{"formula": "HZO", "sg": "P21", "case": "Re-for-Zr substitution, an ordered alloy", "xc": "DFT-HSE06", "remark": "spin-orbit coupling matters here, and is left out; less sure for a partly filled d or f shell; an unsure finite-size correction; a charge may not be stable; the host's gap may be too narrow", "(4−/5−) level relative to the valence band maximum [eV]": 4.96, "(4−/5−) level's depth below the conduction band minimum [eV]": 0.78}
{"formula": "zircon (ZrSiO4)", "case": "missing Si atom, net spin 1 μB at charge -3 and 0 μB at charge -4", "xc": "HISS", "remark": "one charge is never the lowest (negative U); this method missed its lab check", "(3−/4−) level relative to the valence band maximum [eV]": 3.53, "(3−/4−) level's depth below the conduction band minimum [eV]": 3.89}
{"formula": "monoclinic zirconia", "sg": "P21/c", "case": "N-for-O substitution, on the O site with 4 Zr neighbours at a mean 2.21 Å, net spin 1 μB at charge 0 and 0 μB at charge -1, in a metastable form at charge 0", "xc": "DFT-r2SCAN", "remark": "one charge is never the lowest (negative U); this method missed its lab check", "(0/−) level relative to the valence band maximum [eV]": 0.76, "(0/−) level's depth below the conduction band minimum [eV]": 3.39}
{"formula": "monoclinic HfO2", "sg": "P21/c", "case": "Lu on Hf's site next to Ta on Hf's site, in its lowest form at each charge", "xc": "HSEsol", "remark": "not checked against measurements", "(+/0) level relative to the valence band maximum [eV]": 0.25, "∂(ε(+1/0) − E_VBM)/∂P [meV/GPa]": 6, "pressure derivative of the (+1/0) level depth below the conduction-band minimum [meV/GPa]": 6}